First-principles data

With DFT-r2SCAN, we obtain for SrInAs(0 0 1) surface (space group Pnma) an adsorption energy of whole N2 in r2SCAN of -0.23 eV.

Calculations on LaNb2Ge2(0 0 1) surface (space group I4/mmm) with DFT-r2SCAN yield an adsorption energy of whole N2 in r2SCAN of -0.75 eV.

Calculations on the (001) surface of Mn4Al11 (space group P-1) with DFT-r2SCAN yield an adsorption energy of whole N2 in r2SCAN of -0.40 eV.

With DFT-r2SCAN, we obtain for Co4Ga3Ge(1 1 0) surface (space group Im-3m) an adsorption energy of whole N2 in r2SCAN of -0.57 eV.

With DFT-r2SCAN, we obtain for ReGa2(0 0 1) surface (space group Fddd) an adsorption energy of whole N2 in r2SCAN of -1.05 eV.

Calculations on Ca2Rh3Si(0001) surface (space group R-3m) with DFT-r2SCAN yield an adsorption energy of whole N2 in r2SCAN of -1.15 eV.

With DFT-r2SCAN, we obtain for Co4AlGe3(10-11) surface (space group R3) an adsorption energy of whole N2 in r2SCAN of -0.95 eV.

Calculations on Ru5ZnSi4(1 1 0) surface (space group P4/mmm) with DFT-r2SCAN yield an adsorption energy of whole N2 in r2SCAN of -0.88 eV.

Calculations on Sc3GaC(1 0 0) surface (space group Pm-3m) with DFT-r2SCAN yield an adsorption energy of whole N2 in r2SCAN of -2.18 eV.

Calculations on the (001) surface of CaZn2Ga (space group Amm2) with DFT-r2SCAN yield an adsorption energy of whole N2 in r2SCAN of -0.29 eV.

With DFT-r2SCAN, we obtain for Sr2ZnAl(0 0 1) surface (space group Amm2) an adsorption energy of whole N2 in r2SCAN of -1.60 eV.

Calculations on Ca3Pt4Al7(0 0 1) surface (space group C2/m) with DFT-r2SCAN yield an adsorption energy of whole N2 in r2SCAN of -0.30 eV.